Task: estimate the HSEsol+SOC result for TiMo3B4 (Pmm2) (on the lattice of TiNb3B4).
Answer: density of states N(E) averaged over approximately E_F ± 0.2 eV 0.306 states/eV per atom

Q: What does PET-OMat-S (machine-learned potential) give for La2NiZn (Amm2) (at 4.5 GPa) (remark: without LO-TO splitting)?
A: The maximum zone-center phonon frequency (no LO-TO splitting) is 189 cm^-1.

Task: estimate the DFT (LDA) result for Na3LiCl2I2 (C2) (remark: doubtful: it includes the strain energy of another functional's geometry).
Answer: formation energy per atom -1.7 eV atom⁻¹

Q: What does DFT (r2SCAN) give for TiIrHgAl (F-43m, cubic)?
A: The density of states N(E) averaged over approximately E_F ± 0.2 eV is 0.478 states/eV per atom and the average v_F is 2.580 10⁵ m/s.